Calculated properties

* ordered AlP0.5As0.5 (No. 160): PET-OMAD-S (machine-learned potential) compression modulus 75 GPa
* Ru2ZnSi (No. 123): DFT-PBEsol compression modulus 232 GPa
* YScN2 (No. 12): SevenNet-0 (machine-learned potential) compression modulus 184 GPa
* Zn6SeSTe4 (No. 21): Stillinger-Weber (force field) compression modulus 71 GPa
* ordered Li9Si2.5Ge1.5 (No. 156): PET-OMat-S (machine-learned potential) compression modulus 37 GPa
* TaNbC (No. 156): PET-OMat-S (machine-learned potential) compression modulus 220 GPa
* InAl2AsSb2 (Cm): DFT-PBE compression modulus 49 GPa
* WO3 (No. 63): DFT-PBEsol compression modulus 166 GPa [expt.: WO3 (P21/c): bulk modulus = 27 GPa]
* CoNi4 (No. 12): EAM (force field) compression modulus 179 GPa
* Sc2S2Se (No. 119): DFT-r2SCAN (remark: doubtful: the cell is unstable against strain in DFT) compression modulus 70 GPa
* RuRh (No. 123): PBEsol+D3(BJ)-ATM compression modulus 340 GPa
* CoCu (No. 12): PET-OMat-S (machine-learned potential) compression modulus 168 GPa